## PdHfGe(001) surface [P2_1/m]
r2SCAN results
surface energy: 1.89 J/m²

## MgCd2ZnTe4 [I-4]
G0W0@r2SCAN (with r2SCAN's spin-orbit coupling added) results
computed least direct gap by G0W0 with spin-orbit coupling: 2.25 eV
computed excess of the least direct gap over the band gap by G0W0 with spin-orbit coupling: 0.00 eV

## RhFe3 [Fm-3m]
r2SCAN results
shear modulus: 87 GPa
Young's modulus: 229 GPa

## CoLaGe3 [I4mm]
r2SCAN+rVV10 results
shear modulus: 62 GPa
Young's modulus: 155 GPa

## La3LiGe3 [Cmcm]
r2SCAN results
bulk modulus: 58 GPa

## Sm3Rh2Ge3 [Cmcm]
r2SCAN results
bulk modulus: 101 GPa

## ordered MgTe0.25Se0.75(211) surface [P-43m]
r2SCAN+rVV10 results
surface energy: 0.77 J/m²

## GaZrY(001) surface [I4/mmm]
RPA, on RPBE's structures results
adsorption energy of CO in the RPA: -1.03 eV

## BiAgO2 [P2_1/m], scheme: MBD-FI, parts: layers
HSE06+MBD-FI (on r2SCAN+D4's structures) results
exfoliation energy in HSE06+MBD-FI: 23.7 meV/Å²

## Zr5Ge3 [P6_3/mcm]
PBEsol results
volume: 19.3 Å³ per atom

## ordered Mg0.2Zn0.8O [P3m1]
r2SCAN+rVV10 results
electrons' distance to the next band at their edge: 0.72 eV
holes' least distance to the next band, among the states near their edge: 0.00 eV
hole mass in the lightest direction: 1.45 mₑ
distance from the holes' edge to the other spin's: 0.00 eV
holes' distance to the next band at their edge: 0.00 eV

## AuHf7O16 [P1]
r2SCAN results
magnetic moment: 0.12 μB per atom